Simulation summary

Within DFT-PBEsol, CoIr5Si3 (I-4m2) is found to have a density of 14.35 g/cm³, a mean distance to the nearest neighbour of 2.388 Å, a lattice constant a of 3.923 Å, a lattice constant c of 16.61 Å and a mean distance from the Ir site to its first shell of neighbours of 2.609 Å.
Within DFT-HSE06, AgNaIn2Te4 (I-42m) is found to have an energy of formation of -0.54 eV per atom.
ScTaMn₄ (P4/mmm, tetragonal) was studied in PET-OMat-S (machine-learned potential), where its elastic constant C44 equals 82.69 GPa, its Poisson's ratio (Hill average) equals 0.214, its longitudinal speed of sound in a polycrystal equals 4.707 km/s, its transverse speed of sound in a polycrystal equals 2.840 km/s and its elastic Debye temperature equals 385.6 K.
Within DFT (LDA), GaO (Imm2, orthorhombic) is found to have a volume of 15.1 Å³ per atom.
Within MACE-MPA-0 (machine-learned potential), Mg₈SeTe₇ (Pmm2, orthorhombic) is found to have a shear modulus (Hill average) of 12.58 GPa, a Young's modulus (Hill average) of 33.96 GPa, a Poisson's ratio (Hill average) of 0.350, a longitudinal speed of sound in a polycrystal of 3.868 km/s, a transverse speed of sound in a polycrystal of 1.857 km/s and an elastic Debye temperature of 193.4 K.
As₂Te₃ (R-3c, rhombohedral) (at the lattice parameters of Sb₂Te₃) was studied in DFT-r2SCAN, where its calculated smallest direct gap equals 0.494 eV. Experimentally, unstrained As2Te3 (C2/m) has a band gap of 1.0 eV (298 K).
Na₂ScSbTe₄ (P2/m, monoclinic) was studied in DD-r2SCANH, where its calculated band gap equals 1.52 eV.
Within DFT-PBEsol, CaMg₃Ge₈O₂₀ (Pm, monoclinic) (remark: doubtful) is found to have a hole mass (harmonic mean over directions) of 2.572 m_e.
Li₂FeBr₅ (Cm, monoclinic) was studied in DFT-PBEsol, where its volume equals 26.5 Å³ per atom.
Within DFT-r2SCAN, V₂MoSn (Ama2, orthorhombic) (+1.5% equibiaxial strain in (010)) is found to have a longest distance from Sn to its first shell of neighbours of 2.841 Å and a strain normal to the (010) plane of -1.393 %.
Within DFT-PBEsol, stannite-type Ag₂ZnGeSe₄ is found to have a volume of 24.2 Å³ per atom.
As₂S₂Se (R3m, rhombohedral) was studied in HSE06+D3 (remark: doubtful), where its hole mass (harmonic mean over directions) equals 0.465 m_e.
Within DFT-PBEsol, PrAgAl₃ (I4mm, tetragonal) (+0.75% equibiaxial strain in (100)) is found to have a net moment of 0.44 μB per atom.
PbB₂HfO₆ (R-3, rhombohedral) was studied in DFT-PBEsol, where its lowest optical phonon at the zone centre (negative if imaginary) equals 73.63 cm⁻¹, its mean electronic relative permittivity equals 4.184, its long-wavelength refractive index (mean over directions) equals 2.046 and its birefringence (extraordinary less ordinary index) equals -0.113.
Within PBEsol+SOC, LiAuH2S2 (Pm) is found to have a calculated smallest direct gap of 0.643 eV.
YAlGeO₅ (Pbam, orthorhombic) was studied in DFT-r2SCAN, where its mean electron mass equals 0.49 electron masses.